Al₄IrF₁₅ (R-3c, No. 167) by r²SCAN => density 4.46 g/cm³, energy above competing phases 21 meV/atom, cohesive energy 5.12 eV/atom
KPd₂ (P6₃/mmc, No. 194) by r²SCAN => density 6.96 g/cm³, energy above competing phases 19 meV/atom, cohesive energy 3.05 eV/atom, states at Fermi level 0.67 per eV per atom